{"compound": "SrV10O15", "space_group": "No. 64", "system": "+3% uniaxial strain parallel to [010]", "method": "GAM", "maximum local spin moment [μ_B]": 2.222}
{"compound": "CrFeIr2", "space_group": "No. 47", "system": "under biaxial strain of +3% in the (001) plane", "method": "HISS", "remark": "doubtful: the run may have ended in a false, metastable or unconverged electronic or spin state", "maximum local spin moment [μ_B]": 3.606}
{"compound": "Rh4CoSi2", "space_group": "No. 166", "system": "++− spin pattern", "method": "DFT-r2SCAN", "maximum local spin moment [μ_B]": 1.933}
{"compound": "FePbTeO6", "space_group": "No. 149", "method": "DFT-HSE06", "maximum local spin moment [μ_B]": 1.944}
{"compound": "LuMoO4", "space_group": "No. 141", "method": "HISS", "maximum local spin moment [μ_B]": 0.452}
{"compound": "CuMoO4", "space_group": "Cmcm", "method": "DFT-r2SCAN", "maximum local spin moment [μ_B]": 0.688}
{"compound": "OsHBr2Cl4", "space_group": "No. 12", "method": "Hartree-Fock", "maximum local spin moment [μ_B]": 2.931}
{"compound": "Sc3CoIn2", "space_group": "No. 123", "system": "pressure: 15 GPa", "method": "DFT-r2SCAN", "remark": "doubtful", "maximum local spin moment [μ_B]": 1.118}
{"compound": "Ba2MnO3", "space_group": "No. 164", "system": "pressure: 16 GPa", "method": "optB86b-vdW", "maximum local spin moment [μ_B]": 4.367}
{"compound": "Au2MnSiS3Te", "space_group": "No. 8", "method": "DFT-r2SCAN", "maximum local spin moment [μ_B]": 4.296}
{"compound": "copper(II) hexafluorozirconate (CuZrF6)", "space_group": "No. 147", "method": "HSE06+D3(BJ)", "maximum local spin moment [μ_B]": 0.859}
{"compound": "Na2Li2RhO4", "space_group": "No. 12", "method": "DFT-HSE06", "maximum local spin moment [μ_B]": 0.630}